DFT results

[r2SCAN meta-GGA] In1 Rh1 Zr1 in P-62m, hexagonal: volume per atom = 19 Å3/atom
[r2SCAN meta-GGA] As4 Si3 in C2/m, monoclinic: volume per atom = 26 Å3/atom
[r2SCAN meta-GGA] Al1 V1 in Fd-3m, cubic: volume per atom = 14 Å3/atom
[r2SCAN meta-GGA] B12 Ta5 Tm1 in Immm, orthorhombic: volume per atom = 9 Å3/atom
[r2SCAN meta-GGA] Dy2 Mg1 O6 Ti1 in Pm, monoclinic: volume per atom = 13 Å3/atom
[HSE06 hybrid DFT] ordered In0.5Al1.5S3 in R3, rhombohedral: volume per atom = 18 Å3/atom
[r2SCAN meta-GGA] La4 Tl3 in I4/mmm, tetragonal: volume per atom = 33 Å3/atom
[r2SCAN+rVV10] Ag1 Al1 Hg2 Te4 in Pc, monoclinic: volume per atom = 32 Å3/atom